Calculated properties

compound; symmetry; theory; result
YCrO4; I41/a; r²SCAN+U, with HSE06's ε∞; "highest zone-centre vibrational frequency including the LO shift 918 1/cm; highest principal index of refraction 2.17"
Cr₅O₁₂; Pbcn, No. 60; r²SCAN+U, with HSE06's ε∞; "highest zone-centre vibrational frequency including the LO shift 1106 1/cm; highest principal index of refraction 2.19"
NiGeO₂; P1, No. 1; r²SCAN+U, with HSE06's ε∞; highest zone-centre vibrational frequency including the LO shift 797 1/cm
Ni₃Mo₂O₈(TeO₃); C2/m, No. 12; r²SCAN, with HSE06's ε∞; highest zone-centre vibrational frequency including the LO shift 970 1/cm
Cu₂Ti₃O₈; C2/m, No. 12; r²SCAN+U, with HSE06's ε∞; highest zone-centre vibrational frequency including the LO shift 761 1/cm
MnGeO₃ ilmenite; -; r²SCAN+U, with HSE06's ε∞; "highest zone-centre vibrational frequency including the LO shift 711 1/cm; Δn(0) 0.334"
BaCo₂(PO₄)₂·H₂O; C2, No. 5; r²SCAN+U, with HSE06's ε∞; highest zone-centre vibrational frequency including the LO shift 3681 1/cm
MnWO4; P2/c; r²SCAN+U+rVV10, with HSE06's ε∞; "highest zone-centre vibrational frequency including the LO shift 889 1/cm; total bandwidth of hyperbolic dispersion 618 1/cm"